Calculated properties

formula & symmetry & case & theory & remark & result & experiment \\
\hline
Ca2AlGaNb2O10 & C2 & - & HSE06 & - & computed direct gap E_g,dir 4.699 eV & - \\
ZrPtCoAl & F-43m & - & LDA & not the ground state & density of electronic states g(E) within roughly 0.2 eV on either side of the Fermi level 0.855 states/eV per atom; mean magnitude of the group velocity on the Fermi surface 3.267 10⁵ m/s; maximum local spin moment 0.049 Bohr magnetons & - \\
ordered Ge0.5Si0.5C & P-4m2 & +1.2% biaxial strain in the (001) plane & PET-OMAD-S (machine-learned potential) & - & orientation-averaged phonon thermal conductivity at 300 K 198.9 W/(m K); lattice contribution to the thermal conductivity normal to the c axis at 300 K 211.7 W/(m K); lattice thermal conductivity κ_L along c at 300 K 173.2 W/(m K); mean phonon thermal conductivity κ_ph at 300 K, excluding phonon-isotope scattering 309.9 W/(m K) & - \\
SrPdAg4 & P-6m2 & on the lattice of SrPdCu4 & PET-OMat-S (machine-learned potential) & without LO-TO splitting & highest-frequency Γ mode without LO–TO splitting 331 cm⁻¹ & - \\
RbBrF2 & P63/mmc & - & HISS & - & mean atomic volume 27.4 Å3/atom & - \\
Bi3SbS3Te3 & Pm & -0.8% uniaxial strain along [010] & ωB97X & - & computed direct gap E_g,dir 4.771 eV & - \\
NbCo3 & Fmmm & - & r2SCAN+rVV10 & - & density of electronic states g(E) within roughly 0.4 eV on either side of the Fermi level 0.862 states/eV per atom; spin polarization near the Fermi level -62.01 %; maximum local spin moment 1.263 Bohr magnetons & - \\
SrCu2Sn2 & C2/m & - & rVV10 & doubtful: it includes the strain energy of another functional's geometry & formation energy -0.33 eV atom⁻¹ & - \\
NaLiSe & P42/mmc & - & PBEsol & - & CBM effective mass 0.25 mₑ & - \\
Sc2FeCuCo4C2 & I4/mmm & - & WC & - & computed band gap 0.00 eV & - \\
LuTaN2O & Pmc21 & - & AM05 & - & computed direct gap E_g,dir 1.851 eV & - \\
ordered GaTe0.5S0.5 & P-3m1 & +6.75% shear strain between [1-100] and [0001] & GW (G₀W₀@PBEsol) & - & computed direct gap E_g,dir 1.447 eV & - \\
CsBaF3 & R3c & - & LDA & doubtful: it includes the strain energy of another functional's geometry & formation energy -3.54 eV atom⁻¹ & - \\
Z phase (TaCrN) & - & +1% biaxial strain in the (100) plane & r2SCAN+SOC & - & density of electronic states g(E) within roughly 0.2 eV on either side of the Fermi level 0.338 states/eV per atom; strain-induced change in total energy 3.943 meV/atom; average in-plane stress (tensile positive) 5.666 GPa & - \\
wurtzite GaN & P63mc & - & PBEsol & - & static relative permittivity 10.4 & static permittivity = 9 (300 K) \\
BaGaTaO5 & C2/c & - & MACE-MPA-0 (machine-learned potential) & - & G_H 43.92 GPa; modulus of elasticity (Hill average) 117.1 GPa; Hill-averaged Poisson ratio 0.333; isotropic aggregate V_P 5.206 km s⁻¹; transverse sound velocity v_t of the polycrystalline aggregate 2.606 km s⁻¹; Debye temperature from elastic wave velocities 352.7 K & - \\